DFT results

r2SCAN meta-GGA run on Zr4RhSi (I422) finished: ρλ along the worst axis = 37.3 ×10⁻¹⁶ Ω m²